Q: What does DFT-PBEsol give for PbSn₄Ge₃Se₂Te₆ in Pm?
A: The ΔHf is -0.25 eV atom⁻¹.

Q: What does SG4 give for Mg2HgZnTe4 in P3m1 (remark: doubtful: it includes the strain energy of another functional's geometry)?
A: The ΔHf is -0.46 eV atom⁻¹.

Task: estimate the DFT-PBEsol result for GaAlIn₈P₄Sb₆ in C2 (remark: doubtful: it relaxed to a cell whose proportions differ from the given one's by over 8%).
Answer: ΔHf -0.10 eV atom⁻¹

Q: What does DFT (LDA) give for ScAlCl6 in R3 (remark: doubtful: it includes the strain energy of another functional's geometry)?
A: The ΔHf is -2.06 eV atom⁻¹.

Task: estimate the PET-OMat-S (machine-learned potential) result for Ni₃Co₂As₂ in Ibam.
Answer: ΔHf -0.18 eV atom⁻¹

Q: What does MACE-MPA-0 (machine-learned potential) give for Zn₃FeSc₄ in P4/mmm?
A: The ΔHf is -0.31 eV atom⁻¹.

Task: estimate the rVV10 result for CuYMgP₂ in P3m1 (remark: doubtful: it includes the strain energy of another functional's geometry).
Answer: ΔHf -0.91 eV atom⁻¹

Q: What does PET-MAD-S 1.6 (machine-learned potential) give for Zn₂Au₂CaSr in P3̄m1?
A: The ΔHf is -0.63 eV atom⁻¹.

Task: estimate the PET-OMAD-S (machine-learned potential) result for YScTa2Ir4Sb4 in Pm.
Answer: ΔHf -0.72 eV atom⁻¹

Task: estimate the PET-MAD-S 1.6 (machine-learned potential) result for BaPd2SnSb in P4/nmm.
Answer: ΔHf -0.84 eV atom⁻¹

Task: estimate the DFT (LDA) result for Hf6C3O2 in C2/m (remark: doubtful: it includes the strain energy of another functional's geometry).
Answer: ΔHf -1.74 eV atom⁻¹

Q: What does DFT-HSE06 give for In2Ga4PSb5 in P3m1 (remark: doubtful: it includes the strain energy of another functional's geometry)?
A: The ΔHf is -0.18 eV atom⁻¹.

Task: estimate the DFT-r2SCAN result for Al₇P₃As₄ in Cm.
Answer: ΔHf -0.68 eV atom⁻¹

Task: estimate the DFT-r2SCAN result for Zr₆Hf₂SiCN₄ in C2.
Answer: ΔHf -1.28 eV atom⁻¹

Q: What does MS-PBEl give for CuV₄Te₈ in F4̄3m (remark: doubtful: it includes the strain energy of another functional's geometry)?
A: The ΔHf is -0.38 eV atom⁻¹.

Q: What does DFT (LDA) give for ordered Hf₀.₃₇₅Zr₀.₆₂₅N in P3m1 (remark: doubtful: it includes the strain energy of another functional's geometry)?
A: The ΔHf is -2.16 eV atom⁻¹.